Simulation summary

Compound  Space group  System  Functional  V/N [Å^3/atom]
Y2RuZnC  P4/mmm  under biaxial strain of -1% in the (100) plane  DFT-r2SCAN  19